Compound & Symmetry & System & Functional & Bond distance r_Si–C (bond with the largest elongation, shear strain 17.5%) [Å] & Bond distance r_Si–C (bond with the largest elongation, shear strain 21%) [Å] & Bond distance r_Si–C (bond with the largest elongation, shear strain 24.5%) [Å] & Bond distance r_Si–C (bond with the largest elongation, shear strain 28%) [Å] & Bond distance r_Si–C (bond with the largest elongation, shear strain 31.5%) [Å] & Bond distance r_Si–C (bond with the largest elongation, shear strain 35%) [Å] \\
\hline
hexagonal SiC (carborundum) & P6$_3$mc & 6H polytype, pure shear stress on the (10$\bar{1}$0) plane in the [$\bar{1}$2$\bar{1}$0] direction & DFT-r2SCAN & 1.955 & 1.969 & 1.982 & 1.993 & 2.000 & 2.003 \\